francium thallium chloride FrTl4Cl5 in Immm, #71; r2SCAN+rVV10; energy above the hull (EAH): 52 meV atom⁻¹; mass per unit volume: 5.88 g cm⁻³; formation energy per atom including spin-orbit coupling: -1.302 eV per atom